Simulation summary

According to r²SCAN, O6Re2Sc (No. 14) has a formation energy of -2.3 eV per atom. At the GGA-PBEsol level, BiMgZr (No. 129) shows a formation energy of -0.4 eV per atom. At the r2SCAN+U level, NiO32Sr3V12 (No. 8) shows a formation energy of -2.5 eV per atom. At the optB86b-vdW level, O2SeY2 (No. 164) shows a formation energy of -3.3 eV per atom. According to r²SCAN, LiSr3Pd (Pnma) has a formation energy of -0.2 eV per atom. At the r2SCAN+rVV10 level, WC-type BRu shows a formation energy of -0.4 eV per atom. At the r²SCAN level, BrCa2NbO4 (No. 57) shows a formation energy of -3.0 eV per atom. At the r2SCAN+U level, O7SrV3 (No. 59) shows a formation energy of -2.7 eV per atom. At the r²SCAN level, PdPt3 (No. 139) shows a formation energy of 0.0 eV per atom. According to r²SCAN, Co2Sn3 (No. 15) has a formation energy of 0.1 eV per atom. According to r2SCAN+rVV10, La3SiBr3 (I4132) has a formation energy of -1.7 eV per atom. According to r²SCAN, H3O9P3Sc2 (No. 62) has a formation energy of -2.4 eV per atom. According to GGA-PBEsol, IrLa4 (No. 57) has a formation energy of -0.3 eV per atom. According to r²SCAN, YSc15Ta16O64 (C2) has a formation energy of -3.5 eV per atom. At the rev-vdW-DF2 level, GaO32P8Sb7 (No. 8) shows a formation energy of -2.0 eV per atom. According to r²SCAN, Ti8V24BC7 (Pm) (no spin) has a formation energy of -0.3 eV per atom. At the r²SCAN level, Ga2Ti2O7 (P21/c) shows a formation energy of -2.7 eV per atom. According to r2SCAN+rVV10, ordered SnTe0.25Se0.75 (No. 6) has a formation energy of -0.4 eV per atom. According to r2SCAN+rVV10, Ag2HgS4Si (No. 31) has a formation energy of -0.4 eV per atom. Experiment gives Cu2Se4SnZn (I-4) a formation enthalpy of -391.91 kJ/mol (298 K, calorimetry from elements). According to r²SCAN, stannite-type Cu2Se4SnZn has a formation energy of -0.5 eV per atom. At the r2SCAN+rVV10 level, Ruddlesden-Popper Ba2ZrO4 (I4/mmm) shows a formation energy of -3.5 eV per atom. At the rev-vdW-DF2 level, SrTe2 (No. 140) shows a formation energy of -1.2 eV per atom. According to HSE, CsCuNd2S4 (No. 63) has a formation energy of -1.8 eV per atom. According to r²SCAN, Cs3IO5 (No. 129) has a formation energy of -1.2 eV per atom.